Simulation summary

Within DFT (r2SCAN), Ag3BO3 (R-3c) is found to have a static dielectric constant of 10.7.